{"compound": "MnV3Sb2(PO4)6", "space_group": "P1", "method": "r2SCAN+U", "effective valence band density of states (300 K) [cm^-3]": 8.1e+20, "E(VB) − E(VB−1) in the spin channel of the valence-band maximum [eV]": 0.01, "energy separation between the spin-up and spin-down valence-band maxima [eV]": 1.62}